First-principles data

## SiO₂ (amorphous) with 2.1 × 10¹⁴ OSiMe3/cm² and 2.1 × 10¹⁴ OH/cm², etch step (*O)3Si(OSi(CH3)3) + HF(g) → (*O)3SiF + Si(CH3)3(OH)(g) (HF replacing OSi(CH3)3), at the Si that starts bonded to O at 1.59, O at 1.61, O at 1.65 and O at 1.65 Å, whose 1.59 Å bond breaks, 1.45 nm² cell
HSE06-D3(BJ)//r2SCAN+rVV10 with a CCSD(T) cluster correction results
remark: r2SCAN+rVV10 missed its lab check on barriers; one patch of a glass that a learned potential made; one site of one small amorphous model
Ea (from the adsorbed state): 1.29 eV
ETS (relative to separated reactants): 0.90 eV
transition-state energy relative to the adsorbed products: 1.25 eV